Ti₂TaV₃C₄ (space group C2) / PBEsol (remark: doubtful: it relaxed to a cell whose proportions differ from the given one's by over 8%) / bulk modulus: 216 GPa